Simulation summary

## ordered ZnTe0.25S0.75 (R3m)
G0W0 from r2SCAN results
G0W0 onset of fast impact ionisation for electrons: 7.91 eV
calculated G₀W₀ QP energy gap taken as input to the ionization rates: 1.52 eV
hole energy at the onset of rapid impact ionization from G₀W₀: 11.6 eV
G0W0 quasiparticle lifetime of electrons 15 eV above the conduction band minimum: 0.67 fs

## SrRhBi (Pnma), (010) face
r²SCAN results
E_vac − E_F: 3.23 eV

## Mg2V2O7 (magnesium pyrovanadate) (P-1)
a photodiode's simulation (drift-diffusion, with HSE06's gap and AMSET on r2SCAN's bands) results
photodiode 3 dB bandwidth: 0.17 GHz
efficiency-bandwidth product: 0.17 GHz
photocurrent density at saturation: 16.5 A/cm²
quantum efficiency at a wavelength of 193 nm: 100 %

## TiNb3O6 (R-3), gap: HSE06, wavelength: 589, thickness: 500
r2SCAN with independent particles and HSE06's gap results
variation of the optical absorption onset with polarisation: 0.01 eV
α(589 nm): 19.52 per μm
theoretical maximum solar cell efficiency for a film 500 nm thick: 27.0 %
high-frequency dielectric constant ε_∞ in the independent-particle approximation: 9.26

## Sc2GeSe (R-3m)
r²SCAN results
formation enthalpy: -1.42 eV atom⁻¹

## CdMnGa4S8 (P-4)
r2SCAN+rVV10 results
incompressibility: 47 GPa

## Lu6WO12 (R-3), temperature: 900, bands: hse06, carriers: electrons, doping: 19
strained cells' stresses (r2SCAN) results
input longitudinal modulus for the AMSET calculation: 266 GPa

## CdBeGe2N4 (I-4)
r²SCAN results
average volume per atom: 11.1 Å3/atom

## Rb2NiP2 (Cmcm)
Boltzmann equation in r2SCAN+rVV10 results
r2SCAN BTE coherent share of κ_lat at 300 K: 7.00 %
r2SCAN Boltzmann-transport lattice thermal conductivity anisotropy (highest/lowest direction) at 300 K: 1.93
smallest eigenvalue of the κ_L tensor at 300 K (r2SCAN-BTE): 0.95 W/(m·K)
average relative linewidth ⟨Γ/ω⟩ at 300 K from the r2SCAN phonon Boltzmann equation: 2.40 %
average lattice thermal conductivity at 300 K (r2SCAN+rVV10): 1.32 W/(m·K)

## Al(IO3)3 (P63)
r²SCAN results
magnetization M: 0.00 μ_B/atom

## skutterudite Sn3Ir2S3 (R-3)
r²SCAN results
formation enthalpy: -0.56 eV atom⁻¹

## Sr3Zn3Al (Cmcm), spin-orbit: if heavy
r²SCAN results
ρ(300 K) for 8 nm × 8 nm wire (r2SCAN, SOC-corrected where applicable): 47.5 micro-ohm cm

## HfTi2N2 (Immm)
r2SCAN+rVV10 results
average volume per atom: 12.2 Å3/atom

## beta-tantalum oxynitride (P21/c), (11-1) face
r²SCAN results
ionisation energy: 6.54 eV

## Sc5Nb2C7 (Cmmm)
PBEsol results
incompressibility: 159 GPa

## BiSbTeSe2 (R3m)
r2SCAN+rVV10 results
signed distance to the hull of all other phases (positive above): 23 meV/atom
cohesive energy: 2.92 eV atom⁻¹

## Th(TeO3)2 (thorium tellurite) (P21/c)
r²SCAN results
magnetization M: 0.00 μ_B/atom

## Sc2GeTe4 (R-3m), temperature: 600, bands: hse06, carriers: holes, doping: 19
AMSET without the carriers' screening of phonons (r2SCAN's bands fitted to HSE06's, with spin-orbit coupling) results
AMSET-predicted Seebeck coefficient α at n_h = 10¹⁹ cm⁻³ and T = 600 K: 361 μV/K
AMSET-calculated p-type power factor maximized over carrier concentration at 600 K: 9.2 μW/(cm K²)
p-type PF_max (AMSET, best axis, 600 K): 13.6 μW/(cm K²)
best-to-worst-axis S²σ ratio at 600 K from AMSET, at the hole concentration that maximises the best-axis S²σ: 14.7
peak p-type ZT at 600 K with an assumed lattice thermal conductivity: 0.42

## AgZnInSe3 (C2221), (301) face
r2SCAN+rVV10 results
E_surf: 0.53 J m-2

## Li2ZnGeO4 (lithium zinc germanate) (Pc)
HISS results
band gap calculated with HISS: 6.06 eV
calculated E_g^dir − E_g (HISS): 0.00 eV

## alpha-manganese molybdate
HSE06, on the structure from r2SCAN+U results
high-frequency dielectric constant ε_∞: 3.65

## Y4As3 (R-3m)
r²SCAN results
ρ(300 K) for 8 nm × 8 nm wire (r2SCAN, SOC-corrected where applicable): 70.4 micro-ohm cm
electron Drude lifetime τ_D at T = 300 K from r2SCAN, with spin–orbit correction if any: 19.6 fs
r2SCAN Ziman electron-phonon resistivity at 77 K, SOC-corrected where applicable: 8.81 micro-ohm cm
plasma energy ħω_p (r2SCAN): 2.25 eV
relative increase in electron-phonon resistivity with temperature at 300 K in r²SCAN (spin-orbit correction included, if any): 0.354 % per K
r2SCAN electrical resistivity anisotropy ratio (max/min, including any SOC correction): 5.91

## Os2Ge3 (Pbcn)
r²SCAN results
κ_L along the highest-κ direction at 300 K (r2SCAN, BTE): 4.66 W/(m·K)

## HfBi4 (P4/mcc)
r2SCAN+rVV10 results
incompressibility: 33 GPa